DFT results

formula	system	method	remark	Bader charge of He [e]	largest displacement of an atom of the glass [Å]	strain energy of the glass [eV]
borosilicate glass with an atomic ratio B:Si = 4:15 (modeled as Si30B8O72)	one He atom, lowest-energy interstitial site of one cell, centre 3.18 Å from the nearest pristine host atom, shortest contact with the host He···O 3.19 Å, static configuration	r2SCAN+rVV10	the glass is a bond-switching model	-0.01	0.01	0.00